Simulation summary

Crystal & Space group & Theory & Share of sunlight that a flat surface absorbs [%] & Plasmonic quality −ε1/ε2 at 532 nm & Reflectance at 532 nm [%] & Transmittance of daylight through a film 10 nm thick [%] & Contrast of the reflectance between polarisations at 532 nm [points] \\
\hline
BaZnBi2 & I4/mmm & r²SCAN+rVV10 & 51 & 0.00 & 41 & 34 & 3 \\